PBE predicts that LiScFe₂O₄ (P4/mmm) has a net moment of 0.7 μB per atom. PBE predicts that Zr₂VRu₃Si₃ (Amm2) (+2.4% biaxial strain parallel to (001), zero out-of-plane strain) has a net moment of 0.1 μB per atom.